Sc3RuCoAl4 (space group P-6) by DFT-r2SCAN → average volume per atom 16.8 Å3/atom
tetragonal PtIr (space group P4/nmm, #129), (100) face, 5.5 Å film by DFT-HSE06 → calculated band gap 0.00 eV
orthorhombic Sn<sub>2</sub>PtPd<sub>2</sub> (space group Cmc2<sub>1</sub>, #36), (100) face, 8.6 Å film by DFT-r2SCAN → workfunction 4.61 eV
Ga11GeSe6S6 (space group P31m), close pair by rVV10 → calculated widest gap in the density of states around E<sub>F</sub> 0.516 eV, calculated electronic gap between occupied and empty levels 0.516 eV
tetragonal Ru<sub>2</sub>SrGeAs (space group I4mm, #107), neutral strontium self-interstitial (Sr<sub>i</sub>), 25-atom cell, from the pure elements by PET-OMAD-S (machine-learned potential) → formation energy E<sub>f</sub> 4.68 eV
monoclinic Sn<sub>2</sub>Ti<sub>2</sub>ZrSe<sub>10</sub> (space group C2/m, #12) by r2SCAN+D3(BJ) → mean spacing of neighbouring layers 6.151 Å
orthorhombic RhIrSr<sub>6</sub> (space group Amm2, #38), neutral carbon interstitial defect (C<sub>i</sub>), 24-atom cell, from the pure elements by r2SCAN+D3(BJ) (remark: doubtful) → formation energy E<sub>f</sub> 0.73 eV
Ti2TaZn (space group P4/mmm), (110) surface, 6.8 Å film by DFT-PBEsol (remark: doubtful: the cells may differ in a second way, such as a distortion that only some of them made, so their differences needn't come from the stated change) → surface formation energy 2.12 J m⁻²
In3Al2N5 (space group Imm2) by LMBJ → calculated widest gap in the density of states around E<sub>F</sub> 1.503 eV, calculated electronic gap between occupied and empty levels 1.503 eV [observed: Al0.40In0.60N (alloy, P63mc): optical gap 2.3 eV (film, 298 K, apparent gap, high residual carrier concentration, optical transmittance)]
monoclinic MoTiHf<sub>2</sub>Si<sub>2</sub> (space group P2<sub>1</sub>/m, #11), (100) face, 13.8 Å film by TASK → calculated band gap 0.00 eV
Cd3PbS4 (space group Pm-3m) by r2SCAN+rVV10 → heat of formation -0.70 eV/atom
tetragonal SnGaMg<sub>6</sub> (space group P4/mmm, #123) by DFT-r2SCAN → cell parameter a 4.397 Å, lattice parameter c 8.732 Å
monoclinic InCu<sub>8</sub>Mg<sub>3</sub> (space group Cm, #8), lithium-for-copper substitution (Li<sub>Cu</sub>) (site 1 of 4), 1 in 24 by DFT-r2SCAN → substitution energy E<sub>sub</sub> -0.01 eV
orthorhombic W<sub>3</sub>Ta<sub>13</sub> (space group Amm2, #38), neutral hydrogen interstitial defect (H<sub>i</sub>), 32-atom cell, W-rich by optB88-vdW (remark: doubtful: it includes the strain energy of another functional's geometry) → formation energy E<sub>f</sub> -0.39 eV
tetragonal Cu<sub>2</sub>CaO<sub>4</sub> (space group I4<sub>1</sub>/a, #88) by DFT-HSE06 → calculated widest gap in the density of states around E<sub>F</sub> 2.186 eV, calculated electronic gap between occupied and empty levels 2.186 eV
monoclinic ordered Sn<sub>0.4</sub>Ge<sub>0.6</sub>Se<sub>0.8</sub>Te<sub>0.2</sub> (space group Cm, #8), (010) face, 4.1 Å film by DFT-HSE06 → calculated band gap 1.53 eV
tetragonal RuCaAsF (space group P4/nmm, #129), (100) face, 12.1 Å film by GAM → calculated band gap 0.00 eV
monoclinic BiAg<sub>5</sub>Te<sub>6</sub> (space group C2/m, #12), (010) face, 18.6 Å film by DFT-HSE06 (remark: doubtful: it includes the strain energy of another functional's geometry) → surface formation energy 0.32 J m⁻²
monoclinic Mg<sub>3</sub>CaO<sub>12</sub> (space group C2, #5) by DFT-r2SCAN → average volume per atom 10.0 Å3/atom
triclinic PbCu<sub>4</sub>Pt<sub>3</sub> (space group P-1, #2) by DFT-HSE06 → electronic density of states near the Fermi level (within about 0.4 eV) 0.232 states/eV per atom
monoclinic ordered GaP<sub>0.2</sub>As<sub>0.4</sub>Sb<sub>0.4</sub> (space group Cm, #8) by DFT-r2SCAN → electron effective mass 0.05 m₀
cubic ordered Hf<sub>0.75</sub>Ti<sub>0.25</sub>O<sub>2</sub> (space group P-43m, #215), neutral hafnium self-interstitial (Hf<sub>i</sub>), 24-atom cell, from the pure elements by DFT-r2SCAN (remark: doubtful: two programs disagree under PBEsol) → formation energy E<sub>f</sub> 3.76 eV
tetragonal PbHfMg<sub>2</sub> (space group P4/mmm, #123) by LAK → electronic density of states near the Fermi level (within about 0.4 eV) 0.431 states/eV per atom
tetragonal Sn<sub>2</sub>ZnBeAs<sub>4</sub> (space group I-4, #82), (100) face, 11.4 Å film by DFT (LDA) → IP 4.99 eV